Computed values

Task: estimate the HSE06, with the vacuum from r²SCAN+rVV10 result for the (010) surface of LiSbO2 (space group C2/c).
Answer: ionisation energy by HSE06 5.58 eV and electron affinity by HSE06 at the most stable face 2.81 eV

Q: What does HSE06 give for RbCdAlF₆ (space group F4̄3m, cubic)?
A: The calculated least direct gap is 7.48 eV.

Task: estimate the r²SCAN result for CaAlSi (space group P6₃/mmc, hexagonal).
Answer: volume 22.3 Å³ per atom

Q: What does r²SCAN+rVV10 give for Cs₂CdBr₆ (space group P2/m, monoclinic)?
A: The formation energy is -1.29 eV per atom.